We ran r2SCAN on Mg3PbSSe2Te in Cm, #8 and found that its Mg-site bond length averaged over the 4 nearest neighbours is 2.621 Å.
We ran HSE06 on K2Mg2S4Sr in C2/m, #12 and found that its Mg-site bond length averaged over the 4 nearest neighbours is 2.464 Å.
When Hg2MgSSeTe in P21, #4 is calculated with PBEsol, the Mg-site bond length averaged over the 4 nearest neighbours is 2.598 Å.
We ran HSE06 on PbMg2ZnSe4 in Pm and found that its Mg-site bond length averaged over the 4 nearest neighbours is 2.591 Å.
When Mg3PCl3 in Pm is calculated with r2SCAN, the Mg-site bond length averaged over the 4 nearest neighbours is 2.457 Å.